Calculated properties

r²SCAN+rVV10 run on tetragonal H2S3Si2 (space group #114), (211)-oriented surface finished: surface energy = 0.16 J/m^2
r²SCAN+rVV10 run on cubic Ba4I3In (space group #221), (210)-oriented surface finished: surface energy = 0.48 J/m^2
r²SCAN+rVV10 run on MgCdZn2Te4 (space group I-42m), (001) surface finished: surface energy = 0.48 J/m^2
r2SCAN run on monoclinic Ni7Ta2 (space group #12), (001)-oriented surface, spin polarisation off finished: surface energy = 2.75 J/m^2
r2SCAN run on tetragonal AlPPd5 (space group #123), (312)-oriented surface finished: surface energy = 1.65 J/m^2
r2SCAN run on Tb2Ir2Si (space group C2/c), (101) surface finished: surface energy = 1.42 J/m^2
r²SCAN+rVV10 run on monoclinic ordered Sb2Te1.5Se1.5 (space group #8), (100)-oriented surface finished: surface energy = 0.16 J/m^2
r2SCAN run on tetragonal ordered W0.5Mo0.5Si2 (space group #123), (110)-oriented surface finished: surface energy = 2.37 J/m^2
r²SCAN+rVV10 run on tetragonal GeIn2MgN4 (space group #121), (102)-oriented surface finished: surface energy = 1.93 J/m^2
LDA run on Pt5Be4Cd (space group P4/mmm), (001) surface finished: surface energy = 1.60 J/m^2
r2SCAN run on Ta18WGe11 (space group C2), (31-1) surface finished: surface energy = 1.78 J/m^2
r2SCAN run on orthorhombic As2Cu5 (space group #72), (110)-oriented surface finished: surface energy = 0.73 J/m^2
r2SCAN run on orthorhombic BeOZr3 (space group #63), (011)-oriented surface finished: surface energy = 1.94 J/m^2
r2SCAN run on cubic AlIr2Mg (space group #225), (110)-oriented surface finished: surface energy = 2.29 J/m^2
r²SCAN+rVV10 run on rhombohedral Lu3Pt4 (space group #148), (3-2-12)-oriented surface finished: surface energy = 1.71 J/m^2
r2SCAN run on monoclinic Ba3O9Ru2Sr (space group #15), (001)-oriented surface (remark: perhaps lowered by a distortion) finished: surface energy = 0.87 J/m^2
r²SCAN+rVV10 run on rhombohedral In3Te2 (space group #166), (01-15)-oriented surface finished: surface energy = 0.36 J/m^2
r²SCAN+rVV10 run on Ga3Ru(NO2)4(NO3)16 (space group C2), (110) surface (remark: may be polar) finished: surface energy = 0.27 J/m^2
r²SCAN+rVV10 run on tetragonal AuGa3Sc4 (space group #123), (103)-oriented surface finished: surface energy = 1.45 J/m^2
r2SCAN run on rhombohedral Sb8Se3 (space group #166), (01-15)-oriented surface finished: surface energy = 0.31 J/m^2
r2SCAN run on monoclinic Co5Ga (space group #12), (11-2)-oriented surface finished: surface energy = 1.97 J/m^2
r2SCAN run on Cu3Au-type Ir3Ta, (111)-oriented surface finished: surface energy = 2.92 J/m^2
r²SCAN+rVV10 run on Ag2Te2Se (space group R-3m), (111) surface finished: surface energy = 0.41 J/m^2
r²SCAN+rVV10 run on tetragonal SnTe2 (space group #140), (111)-oriented surface finished: surface energy = 0.31 J/m^2
r2SCAN run on orthorhombic Co2Ni3Th (space group #65), (201)-oriented surface finished: surface energy = 2.02 J/m^2
r2SCAN run on LiPd3 (space group Pm-3m), (100) surface finished: surface energy = 1.53 J/m^2
r2SCAN run on Hf3Zr2Ge3 (space group P63/mcm), (10-12) surface finished: surface energy = 1.75 J/m^2
r2SCAN run on tetragonal Ga2MgTi (space group #123), (110)-oriented surface finished: surface energy = 1.31 J/m^2
r²SCAN+rVV10 run on trigonal GaS3Sn (space group #162), (21-30)-oriented surface (remark: perhaps lowered by a distortion) finished: surface energy = 0.14 J/m^2
r2SCAN run on orthorhombic Ga5MnV (space group #65), (210)-oriented surface (remark: perhaps lowered by a distortion) finished: surface energy = 1.21 J/m^2
r2SCAN run on orthorhombic CoNbV (space group #38), (001)-oriented surface finished: surface energy = 2.78 J/m^2
r2SCAN run on orthorhombic B2FeY (space group #62), (201)-oriented surface finished: surface energy = 1.92 J/m^2